First-principles data

At the r2SCAN level, F2 O9 Pd2 V4 (C2/m) shows a calculated gap between filled and empty bands at the mesh's k-points, which can be wider than the band gap (0 if under 0.1 eV) of 0.00 eV.
At the PBE+U level, Ba2 O6 Te1 V1 (R-3m) shows a calculated gap between filled and empty bands at the mesh's k-points, which can be wider than the band gap (0 if under 0.1 eV) of 0.85 eV.
According to PBE+U, kosmochlor (NaCrSi2O6) has a calculated gap between filled and empty bands at the mesh's k-points, which can be wider than the band gap (0 if under 0.1 eV) of 3.04 eV.
At the r2SCAN level, Ba3 Cr1 O7 Ru1 (I4mm) shows a calculated gap between filled and empty bands at the mesh's k-points, which can be wider than the band gap (0 if under 0.1 eV) of 0.00 eV.